First-principles data

r²SCAN shifted to the HSE06 gap run on CsKPuF₆ [P3̄1c] finished: n(0) = 1.40, ε_inf = 1.95, optical constant n at 589 nm = 1.41, optical birefringence (λ → ∞) = 0.027, birefringence (λ = 589 nm) = 0.029, V-number = 79
r²SCAN+U shifted to the HSE06 gap run on TbBiNi₂O₆ [R3] finished: n(0) = 2.23, ε_inf = 4.98, optical constant n at 589 nm = 2.38, optical birefringence (λ → ∞) = 0.100, birefringence (λ = 589 nm) = 0.134, direct optical absorption onset E_onset at 1 μm⁻¹ = 2.54 eV
r²SCAN+rVV10 shifted to the HSE06 gap run on YCu₂ScTe₄ [P2/m] finished: n(0) = 3.30, ε_inf = 10.9, optical constant n at 589 nm = 4.15, optical birefringence (λ → ∞) = 0.126, birefringence (λ = 589 nm) = 0.849, direct optical absorption onset E_onset at 1 μm⁻¹ = 1.57 eV
r²SCAN shifted to the HSE06 gap run on Li3Ca2PaSe6 [C2/m] finished: n(0) = 2.36, ε_inf = 5.57, optical constant n at 589 nm = 2.52, optical birefringence (λ → ∞) = 0.025, birefringence (λ = 589 nm) = 0.024, V-number = 9.9